Simulation summary

We ran GGA-PBEsol on orthorhombic CoNi₃Si₈ (space group #65) and found that its longest distance from Ni to its first shell of neighbours is 2.338 Å. We ran GGA-PBEsol on FeNiB2 (space group Pmn21) and found that its longest distance from Ni to its first shell of neighbours is 2.172 Å. We ran GGA-PBE on orthorhombic nickel monosilicide (space group #59) (+3.6% equibiaxial strain in (001)) and found that its longest distance from Ni to its first shell of neighbours is 2.730 Å and its strain normal to the (001) plane is -1.688 %. We ran GGA-PBE on Ni2GaAs (space group Pmn21) (+1% uniaxial strain along [010]) and found that its longest distance from Ni to its first shell of neighbours is 2.982 Å and its mean transverse strain is -0.399 %. We ran PBE+D3(BJ) on monoclinic nickel phosphorus trisulfide (space group #12) (+1% equibiaxial strain in (001)) and found that its longest distance from Ni to its first shell of neighbours is 2.421 Å and its strain normal to the (001) plane is -0.434 %. We ran GGA-PBEsol on orthorhombic Ni₂GaSb (space group #31) (+1.2% [001] uniaxial strain) and found that its longest distance from Ni to its first shell of neighbours is 2.992 Å and its mean transverse strain is -0.370 %. We ran GGA-PBE on PtRuNi2Si4 (space group Pm) (-0.8% biaxial strain in the (001) plane) and found that its longest distance from Ni to its first shell of neighbours is 2.878 Å and its strain normal to the (001) plane is 0.722 %. We ran GGA-PBE on orthorhombic CrFeNi₂ (space group #47) (-0.8% equibiaxial strain in (001)) and found that its longest distance from Ni to its first shell of neighbours is 2.524 Å and its strain normal to the (001) plane is 0.435 %. When CoNiB (space group Ima2) (-1.5% biaxial strain in the (001) plane) is calculated with GGA-PBE, the longest distance from Ni to its first shell of neighbours is 2.677 Å and the strain normal to the (001) plane is 1.530 %. When orthorhombic RuCoNi₃Al₅ (space group #38) (-3% [010] uniaxial strain) is calculated with GGA-PBE, the longest distance from Ni to its first shell of neighbours is 3.033 Å and the mean transverse strain is 0.936 %. We ran GGA-PBE on La2Ni5Cu5 (space group Amm2) (-1.5% biaxial strain in the (001) plane) and found that its longest distance from Ni to its first shell of neighbours is 3.038 Å and its strain normal to the (001) plane is 1.499 %. When IrPdNi2Si4 (space group Pm) (-2% biaxial strain in the (010) plane) is calculated with GGA-PBEsol, the longest distance from Ni to its first shell of neighbours is 2.825 Å and the strain normal to the (010) plane is 2.709 %. When orthorhombic HfNiSi₂ (space group #31) (+0.5% equibiaxial strain in (001)) is calculated with GGA-PBEsol, the longest distance from Ni to its first shell of neighbours is 2.577 Å and the strain normal to the (001) plane is -0.394 %. We ran GGA-PBEsol on orthorhombic Ni₅Al₃ (space group #65) and found that its longest distance from Ni to its first shell of neighbours is 2.947 Å. When monoclinic RuNiCu₂ (space group #8) (+1% equibiaxial strain in (100)) is calculated with GGA-PBE, the longest distance from Ni to its first shell of neighbours is 2.659 Å and the strain normal to the (100) plane is -0.740 %. We ran GGA-PBE on Ni3Cu3Sn2 (space group Amm2) (+1.2% biaxial strain in the (100) plane) and found that its longest distance from Ni to its first shell of neighbours is 2.887 Å and its strain normal to the (100) plane is -1.045 %. We ran GGA-PBE on orthorhombic nickel germanide and found that its longest distance from Ni to its first shell of neighbours is 2.827 Å. We ran GGA-PBE on monoclinic Mn₂FeNi (space group #10) (-0.8% equibiaxial strain in (001)) (remark: doubtful) and found that its longest distance from Ni to its first shell of neighbours is 2.524 Å and its strain normal to the (001) plane is 0.227 %. When orthorhombic MnCoNi₂ (space group #47) (+0.5% equibiaxial strain in (010)) is calculated with GGA-PBEsol, the longest distance from Ni to its first shell of neighbours is 2.538 Å and the strain normal to the (010) plane is -0.525 %. We ran GGA-PBE on orthorhombic NiCu₇ (space group #65) (under 4 GPa) and found that its longest distance from Ni to its first shell of neighbours is 2.548 Å and its change in volume is -2.529 %. We ran GGA-PBEsol on orthorhombic MgNiZn (space group #74) (under 12 GPa) and found that its longest distance from Ni to its first shell of neighbours is 2.816 Å and its change in volume is -8.666 %. We ran r²SCAN on orthorhombic Ni₃Zn₃Ge₂ (space group #25) and found that its longest distance from Ni to its first shell of neighbours is 2.747 Å. We ran LDA on orthorhombic CuCoPtNi (space group #47) (-1.5% equibiaxial strain in (100)) and found that its longest distance from Ni to its first shell of neighbours is 2.541 Å and its strain normal to the (100) plane is 1.838 %. When monoclinic Zr₂PtNiSi₄ (space group #6) (+1% equibiaxial strain in (001)) is calculated with GGA-PBE, the longest distance from Ni to its first shell of neighbours is 2.807 Å and the strain normal to the (001) plane is -1.045 %.